Simulation summary

* aqueous [Mn(C2H7O7P2)(H2O)4]⁺, octahedral, sextet, ligand bound by 2 phosphoryl O, protonated at alcohol O and phosphoryl O ×3; ligand, in any protonation state: 1-hydroxyethane-1,1-diphosphonate: B3LYP-D4/C-PCM with no outer waters minimum Mn–O(phosphoryl) bond distance 2.140 angstrom, longest bond from Mn to a ligand phosphoryl O 2.198 angstrom, Mn–O(water) bond distance 2.224 angstrom